Simulation summary

Compound & Symmetry & Theory & Result \\
\hline
Rh6CoNiAl8 & I4/mmm & GGA-PBEsol & average DOS within approximately ±0.4 eV of the Fermi level 0.380 states/eV per atom; energy relative to the composition-weighted average of Rh$_{3}$CoAl$_{4}$ and Rh$_{3}$NiAl$_{4}$ in their P4/mmm forms 2.326 meV per atom \\
tetragonal Ir-Pt-Co compound Ir$_{2}$PtCo$_{3}$ & P4/mmm & rVV10 & average DOS within approximately ±0.4 eV of the Fermi level 1.333 states/eV per atom; DOS spin polarization near E$_{F}$ -9.60 %; largest single-site spin moment (m$_{max}$) 1.271 Bohr magnetons \\